Simulation summary

Formula & Symmetry & Functional & Remark & net magnetization [Bohr magnetons per atom] \\
\hline
cubic Mg2CoH6 & Fm-3m & GGA-PBEsol & - & 0.00 \\
Rb6Cd8O11 & C2/c & r2SCAN meta-GGA & - & 0.00 \\
rhombohedral Ni3P & R3 & r2SCAN meta-GGA & - & 0.00 \\
CsCuHgTe2 & I-4m2 & r2SCAN meta-GGA & - & 0.00 \\
orthorhombic BaCaCdBiAs & Cmc2_1 & r2SCAN meta-GGA & - & 0.00 \\
orthorhombic InSn8 & Imma & r2SCAN+rVV10 & - & 0.00 \\
trigonal Y2AsI2 & P-3m1 & r2SCAN+rVV10 & - & 0.00 \\
KZr2Te3 & P-6m2 & r2SCAN+rVV10 & the magnetic order is undecided & 0.10 \\